First-principles data

With PBEsol, we obtain for Si: silicon with 3 N added and 1 Si removed, in charge state +1, structure c9fbae a relative energy (starting structure = 0) of -1.23 eV.